Simulation summary

Ag3AsS4 in I-42m / HSEsol / theoretical energy gap: 1.44 eV
Nb₃Ga₂C(001) surface in No. 213, 7.0 Å thick / r²SCAN+D3(BJ) / theoretical energy gap: 0.00 eV
CaI₂ in No. 166, two-dimensional structure, 2-layer stack / r²SCAN+rVV10 / theoretical energy gap: 4.29 eV; vs experiment: bulk CaI2 (P-3m1): band gap 6.0 eV
Au3Sn2Ge2 in C2/m / HSE06 / theoretical energy gap: 0.00 eV
PdNi₄Cu₄ in No. 139 / r2SCAN / theoretical energy gap: 0.00 eV
SrScSb in No. 129 / HSE06 / theoretical energy gap: 0.00 eV
Sc₄FeRh₃(100) surface in No. 139, 11.2 Å thick / HSE06 / theoretical energy gap: 0.00 eV
VNiGa(112̄0) surface in No. 194, 4.1 Å thick / HSE06 / theoretical energy gap: 0.00 eV
Sc₃CoZn₂(110) surface in No. 123, 4.5 Å thick / HISS / theoretical energy gap: 0.00 eV
KGdTe₄(100) surface in No. 125, 13.5 Å thick / r2SCAN / theoretical energy gap: 1.11 eV
ScZrZn₂ in No. 123 / BLYP / theoretical energy gap: 0.00 eV
LaMnRuP₂(100) surface in No. 119, 6.0 Å thick / HSE06 / theoretical energy gap: 0.00 eV
Mg2Hg2STe3 in Pm / r²SCAN0 / theoretical energy gap: 1.82 eV
YbPt₃ in No. 221 / HSE12s / theoretical energy gap: 0.00 eV
MgAs₄ in No. 14 / SCAN+rVV10 / theoretical energy gap: 0.31 eV
Hf₂CoAu(010) surface in No. 11, 4.2 Å thick / PBEsol / theoretical energy gap: 0.00 eV
Sr3Pt in P6322 / PBEsol / theoretical energy gap: 0.00 eV
half-Heusler ZrPdGe in F-43m, (110) surface, 8.6 Å film / PBEsol (remark: doubtful: the gap is so narrow that the bands may be crossed or inverted) / theoretical energy gap: 0.04 eV
Mg6STe4Se in C2 / PBEsol / theoretical energy gap: 0.73 eV
MgZn₄S₃Te₂(112̄0) surface in No. 160, 6.0 Å thick / LDA / theoretical energy gap: 2.31 eV
Hf3NbCN2 in Imm2 / GAM / theoretical energy gap: 0.00 eV
Mn₃Fe, film, in (0001) orientation,, thickness ≈ 12 Å, indexed as {0001} in the underlying hexagonal cell, Co substituted for the outermost Fe / HISS / theoretical energy gap: 0.00 eV
IrSiTe(100) surface in No. 14, 11.5 Å thick / HSEsol / theoretical energy gap: 0.73 eV
IrPt₂(101̄0) surface in No. 164, 12.0 Å thick / r2SCAN / theoretical energy gap: 0.00 eV